First-principles data

When GaCl in C2/m (+2.4% shear strain between [100] and [010]) is calculated with MACE-MPA-0+D3(BJ) (machine-learned potential) (remark: doubtful: it relaxed to a cell whose proportions differ from the given one's by over 8%), the energy relative to the unstrained cell is 0.860 meV/atom and the shear stress is 0.396 GPa. When 3R-MoTe2 is calculated with HSE06 (remark: doubtful: it includes the strain energy of another functional's geometry), the energy relative to the trigonal prismatic (2H) structure is 3.49 meV/atom. We ran HSE06 on tetragonal Ag4CuAl5 intermetallic in #123 and found that its density of states within about 0.2 eV of the Fermi level is 0.301 states/eV per atom. When tetragonal LiVPd2 intermetallic in #123 is calculated with HISS, the calculated band gap is 0.0 eV. When rhombohedral silver zirconium chloride Ag2ZrCl6 in #148 (-2% (0001) biaxial strain) is calculated with PET-MAD-S 1.6+D3(BJ) (machine-learned potential), the energy relative to the unstrained cell is 2.285 meV/atom and the mean in-plane stress, positive in tension is -0.766 GPa. We ran PBE0 on orthorhombic iron boride FeB2 in #62 (pressurized to 10 GPa) and found that its calculated band gap is 1.9 eV. We ran MACE-MPA-0 (machine-learned potential) on chalcopyrite CdSnP2 in I-42d (+3% shear strain between [110] and [001]) (remark: without LO-TO splitting) and found that its highest zone-center phonon frequency is 315 cm-1. When monoclinic Ag2 In2 S3 Se1 in #5 is calculated with HSE12, the calculated band gap is 1.7 eV. When orthorhombic W2Co3Al intermetallic in #65 is calculated with PBEsol+DMFT, the largest lasting moment of a d shell in the paramagnet is 0.203 μB, the largest instantaneous moment of a d shell is 1.428 μB and the mass enhancement of the quasiparticles is 1.307. We ran r²SCAN on cubic ordered Zn0.25Hg0.75Te in #215 and found that its formation energy is -0.3 eV/atom. When monoclinic barium bismuth bromide Ba2BiBr in #12 is calculated with DD-RSH-CAM, the calculated band gap is 1.7 eV. We ran GGA-PBEsol on Ca4IrRhAg2N2 in I4/mmm and found that its density of states within about 0.4 eV of the Fermi level is 0.387 states/eV per atom, its shear modulus (Hill average) is 45.00 GPa, its Young's modulus (Hill average) is 114.8 GPa, its highest zone-centre vibration of the computed cell is 885.1 cm⁻¹, its energy of mixing from Ca2RhAgN and Ca2IrAgN in the P4/mmm structure is -2.030 meV/atom and its Poisson's ratio (Hill average) is 0.276.